Computed values

formula  system  method  remark  Hf 4f7/2 binding energy (referenced to the vacuum level of the adsorbate-free surface, calibrated to one measured line) [eV]
(1̄11)-oriented monoclinic HfO₂ after surface hydroxylation (2.3 × 10¹⁴ terminal and 2.3 × 10¹⁴ bridging OH groups/cm²)  surface Hf atom (bonded to 7 O, and to Br of the adsorbate; 2.2 Å below the adsorbate-free surface's top heavy atom; one of 2 alike) beside intact adsorbed SiBr4, at a coverage of 0.76/nm²  PBEsol ΔSCF on r²SCAN+rVV10 geometries  its lab check passed, but had no case like this; partly dissociated, with a bond stretched by over 18%; its calibration, in a metal, may not carry over; at best metastable, as a reacted form is lower; less sure for a transition metal in a compound  21.09